Calculated properties

According to DFT (PBE), GaAlNAs (P3m1) has a mean density of states in a window of roughly ±0.4 eV centred on E_F of 0.137 states/eV per atom.

According to DFT-LDA, NaCl-type aluminum arsenide has a mean density of states in a window of roughly ±0.4 eV centred on E_F of 0.354 states/eV per atom.